HSE06 on r2SCAN geometries run on amorphous InGaZnO4, Ga atom (bonded to 4 O; 3.51 Å from the defect) at interstitial H (charge -1; as H on metal; nearest metals Zn at 1.6 Å, Zn at 1.7 Å, Ga at 2.5 Å, Ga at 2.8 Å and In at 3.5 Å) (remark: such values missed their lab check; a learned potential made the glass; usually not the lowest form at this charge; includes a lasting rearrangement of the glass) finished: C_Q (e²qQ/h) of ⁷¹Ga = 18.6 MHz